DFT results

1. Co3Ru2 (C2/m, no. 12), (100) surface, 10.9 Å film: DFT (LDA) total magnetic moment per atom 0.65 μB per atom
2. Cu5Ni4Co (C2/m, no. 12), (100) surface, 18.6 Å film: DFT (PBEsol) total magnetic moment per atom 0.34 μB per atom
3. Ru2NpSi2 (I4/mmm, no. 139), (100) surface, 8.2 Å film: DFT (PBEsol) total magnetic moment per atom 0.75 μB per atom
4. CrTi4N5 (I4/mmm, no. 139), (110) surface, 8.4 Å film: DFT (PBEsol) (remark: not the ground state) total magnetic moment per atom 0.25 μB per atom
5. Pt6CoFe (Fm-3m, no. 225): GAM total magnetic moment per atom 1.03 μB per atom
6. Cu4AgCo (P4mm, no. 99), (110) surface, 5.5 Å film: r²SCAN+rVV10 total magnetic moment per atom 0.31 μB per atom
7. CrTl2F6 (P-3m1, no. 164): WC total magnetic moment per atom 0.22 μB per atom
8. Sb2CrS6 (C2/m, no. 12): DFT (LDA) total magnetic moment per atom 0.25 μB per atom
9. Ag7Co (Fmmm, no. 69): DFT (r2SCAN) total magnetic moment per atom 0.25 μB per atom
10. H2MnOCl2 (Pnma, no. 62), (100) surface, 13.3 Å film: hybrid DFT (HSE06) total magnetic moment per atom 0.83 μB per atom
11. Co2Cu4Ba4O4Se3S (Amm2, no. 38): DFT (r2SCAN) (remark: doubtful: the cells may be in different spin or electronic states, so their differences needn't come from the stated change) total magnetic moment per atom 0.31 μB per atom
12. PtNi (P3m1, no. 156), (11-20) surface, 6.7 Å film: DFT (LDA) total magnetic moment per atom 0.51 μB per atom